Computed values

compound	symmetry	theory	average nearest-neighbor distance around Ba (CN = 8) [Å]
BaSrNiH4	Cmcm, no. 63	HSE06 hybrid DFT	2.689